Calculated properties

Task: estimate the r2SCAN+rVV10 with HSE06 band edges result for S vacancy in BaS2 (C2/c) (in the growth that favours it most).
Answer: formation energy with Fermi level at valence band top (charge 0) 0.94 eV, formation energy with Fermi level at valence band top (charge -1) 3.08 eV, formation energy with Fermi level at valence band top (charge -2) 5.08 eV, formation energy with Fermi level at valence band top (charge -3) 7.14 eV and formation energy with Fermi level at valence band top (charge -4) 8.70 eV

Q: What does r2SCAN with HSE06 band edges give for interstitial H (Hᵢ) in KZn₂(BO₃)Cl₂ (#155) (at the chemical potential limit most favorable to the defect)?
A: The formation energy with Fermi level at valence band top (charge +1) is -1.47 eV, the formation energy with Fermi level at valence band top (charge 0) is 2.94 eV and the formation energy with Fermi level at valence band top (charge -1) is 5.93 eV.

Task: estimate the r2SCAN with HSE06 band edges result for a substitutional N impurity at the O site (N(O)) in In₂O(PO₄) (#2) (2i site at (0.21, 0.18, 0.71), under the growth conditions most favorable for the defect).
Answer: formation energy with Fermi level at valence band top (charge +1) 1.05 eV, formation energy with Fermi level at valence band top (charge 0) 1.84 eV and formation energy with Fermi level at valence band top (charge -1) 3.30 eV

Q: What does r2SCAN+rVV10 with HSE06 band edges give for interstitial Cu (Cuᵢ) in Cu₂MoSe₄ (#111) (at the chemical potential limit most favorable to the defect)?
A: The formation energy with Fermi level at valence band top (charge +1) is 0.07 eV and the formation energy with Fermi level at valence band top (charge 0) is 1.23 eV.

Q: What does r2SCAN+rVV10 with HSE06 band edges give for a substitutional Ba impurity at the Cs site (Ba(Cs)) in Cs₃Pr₂PmS₆ (#12) (4g site at (0, 0.33, 0), under growth conditions most favorable to the defect)?
A: The formation energy with Fermi level at valence band top (charge +1) is -2.03 eV and the formation energy with Fermi level at valence band top (charge 0) is 0.93 eV.

Q: What does r2SCAN+rVV10 with HSE06 band edges give for N on Se's site in In2Te2Se (Cc) (in the growth that favours it most)?
A: The formation energy with Fermi level at valence band top (charge +2) is 3.39 eV, the formation energy with Fermi level at valence band top (charge +1) is 3.65 eV, the formation energy with Fermi level at valence band top (charge 0) is 4.02 eV and the formation energy with Fermi level at valence band top (charge -1) is 4.66 eV.

Task: estimate the r2SCAN with HSE06 band edges result for a substitutional P impurity at the N site (P(N)) in Ca(N₃)₂ (calcium diazide) (#70) (16g site at fractional coordinates 0.12, 0.12, 0.5, in equilibrium with the competing phases the host would decompose into).
Answer: formation energy with Fermi level at valence band top (charge +1) 4.09 eV, formation energy with Fermi level at valence band top (charge 0) 4.94 eV, formation energy with Fermi level at valence band top (charge -1) 7.92 eV and formation energy with Fermi level at valence band top (charge -2) 11.53 eV

Q: What does r2SCAN with HSE06 band edges give for a substitutional Mg impurity at the La site (Mg(La)) in monoclinic lanthanum orthoborate (at the chemical potential limit most favorable to the defect) (remark: further charges may be stable)?
A: The formation energy with Fermi level at valence band top (charge 0) is 2.66 eV and the formation energy with Fermi level at valence band top (charge -1) is 3.92 eV.

Task: estimate the r2SCAN with HSE06 band edges result for a substitutional F impurity at the O site (F(O)) in LiTa₃O₈ (#15) (8f (0.15, 0.05, 0.06), growth conditions giving the lowest defect formation energy) (remark: further charges may be stable).
Answer: formation energy with Fermi level at valence band top (charge +1) -3.78 eV and formation energy with Fermi level at valence band top (charge 0) 0.82 eV

Q: What does r2SCAN with HSE06 band edges give for a P-site vacancy (V(P)) in Be₂GeSiP₄ (#82) (at the chemical potential limit most favorable to the defect)?
A: The formation energy with Fermi level at valence band top (charge +1) is 1.64 eV, the formation energy with Fermi level at valence band top (charge 0) is 2.48 eV and the formation energy with Fermi level at valence band top (charge -1) is 3.93 eV.

Task: estimate the r2SCAN with HSE06 band edges result for Te on In's site in In2TeO6 (P321) (site 3f at 0.71 0 0.5, in the growth that favours it most) (remark: further charges may be stable).
Answer: formation energy with Fermi level at valence band top (charge +3) -5.59 eV, formation energy with Fermi level at valence band top (charge +2) -3.56 eV and formation energy with Fermi level at valence band top (charge +1) -1.79 eV

Task: estimate the r2SCAN+rVV10 with HSE06 band edges result for a Te-site vacancy (V(Te)) in GaTeCl (#58) (at the chemical potential limit most favorable to the defect) (remark: further charges may be stable).
Answer: formation energy with Fermi level at valence band top (charge +2) -0.01 eV, formation energy with Fermi level at valence band top (charge +1) 1.04 eV, formation energy with Fermi level at valence band top (charge 0) 1.48 eV, formation energy with Fermi level at valence band top (charge -1) 3.76 eV and formation energy with Fermi level at valence band top (charge -2) 5.90 eV

Q: What does r2SCAN+rVV10 with HSE06 band edges give for S on the In site (S(In)) in Bi₄In₂S₉ (#165) (at the chemical potential limit most favorable to the defect)?
A: The formation energy with Fermi level at valence band top (charge +1) is 0.96 eV, the formation energy with Fermi level at valence band top (charge 0) is 1.61 eV and the formation energy with Fermi level at valence band top (charge -1) is 1.86 eV.

Task: estimate the r2SCAN with HSE06 band edges result for interstitial O in MgCdO2 (R-3m) (in the growth that favours it most) (remark: further charges may be stable).
Answer: formation energy with Fermi level at valence band top (charge +2) 3.28 eV, formation energy with Fermi level at valence band top (charge 0) 2.95 eV, formation energy with Fermi level at valence band top (charge -1) 6.52 eV and formation energy with Fermi level at valence band top (charge -2) 9.66 eV

Task: estimate the r2SCAN with HSE06 band edges result for As on the P site (As(P)) in Mg₂Si₂AsP₃ (#5) (4c position, (x, y, z) = (0.25, 0.26, 0.71), growth chemical potentials minimizing the defect's E_form).
Answer: formation energy with Fermi level at valence band top (charge 0) 0.01 eV

Task: estimate the r2SCAN with HSE06 band edges result for interstitial H (Hᵢ) in scheelite-type zirconium(IV) silicate (at the chemical potential limit most favorable to the defect).
Answer: formation energy with Fermi level at valence band top (charge +1) -1.45 eV and formation energy with Fermi level at valence band top (charge -1) 7.79 eV

Q: What does r2SCAN with HSE06 band edges give for interstitial H in CaGa2As2 (P63/mmc) (in the growth that favours it most)?
A: The formation energy with Fermi level at valence band top (charge +1) is 1.88 eV, the formation energy with Fermi level at valence band top (charge 0) is 1.65 eV and the formation energy with Fermi level at valence band top (charge -1) is 1.66 eV.

Task: estimate the r2SCAN with HSE06 band edges result for a Sb-site vacancy (V(Sb)) in ScGeSbO₆ (#102) (at the chemical potential limit most favorable to the defect).
Answer: formation energy with Fermi level at valence band top (charge -5) 19.53 eV

Q: What does r2SCAN with HSE06 band edges give for Ta on the Rh site (Ta(Rh)) in Sr₄RhTaO₈ (#65) (at the chemical potential limit most favorable to the defect) (remark: further charges may be stable)?
A: The formation energy with Fermi level at valence band top (charge +2) is -2.38 eV.

Q: What does r2SCAN with HSE06 band edges give for interstitial Si (Siᵢ) in SrSi₇P₁₀ (#1) (at the chemical potential limit most favorable to the defect) (remark: further charges may be stable)?
A: The formation energy with Fermi level at valence band top (charge +3) is -0.61 eV, the formation energy with Fermi level at valence band top (charge +2) is -0.95 eV, the formation energy with Fermi level at valence band top (charge +1) is 0.34 eV and the formation energy with Fermi level at valence band top (charge 0) is 1.68 eV.

Q: What does r2SCAN with HSE06 band edges give for a substitutional Ho impurity at the Ca site (Ho(Ca)) in pectolite (NaCa₂Si₃O₈(OH)) (2i site at (0.36, 0.42, 0.15), under the growth conditions most favorable for the defect) (remark: further charges may be stable)?
A: The formation energy with Fermi level at valence band top (charge +1) is -3.07 eV and the formation energy with Fermi level at valence band top (charge -1) is 9.27 eV.

Q: What does r2SCAN with HSE06 band edges give for a substitutional N impurity at the O site (N(O)) in ε-silver vanadium oxide (#12) (Wyckoff 4i, x = 0.32, y = 0, z = 0.36, at equilibrium with the decomposition phases) (remark: further charges may be stable)?
A: The formation energy with Fermi level at valence band top (charge +3) is 1.03 eV, the formation energy with Fermi level at valence band top (charge +2) is 1.95 eV, the formation energy with Fermi level at valence band top (charge +1) is 3.04 eV, the formation energy with Fermi level at valence band top (charge 0) is 4.15 eV and the formation energy with Fermi level at valence band top (charge -1) is 5.20 eV.

Q: What does r2SCAN with HSE06 band edges give for a substitutional F impurity at the Te site (F(Te)) in Cu₂HfTe₂Se (#12) (4i site at (0.42, 0, 0.63), under the growth conditions most favorable for the defect)?
A: The formation energy with Fermi level at valence band top (charge +1) is 1.48 eV and the formation energy with Fermi level at valence band top (charge 0) is 2.30 eV.

Task: estimate the r2SCAN+rVV10 with HSE06 band edges result for an As-site vacancy (V(As)) in In₈As₇P (#216) (lattice site 4a (0 0 0), growth environment most favourable for its incorporation) (remark: further charges may be stable).
Answer: formation energy with Fermi level at valence band top (charge +3) 1.58 eV, formation energy with Fermi level at valence band top (charge +2) 1.82 eV, formation energy with Fermi level at valence band top (charge +1) 1.37 eV and formation energy with Fermi level at valence band top (charge 0) 1.90 eV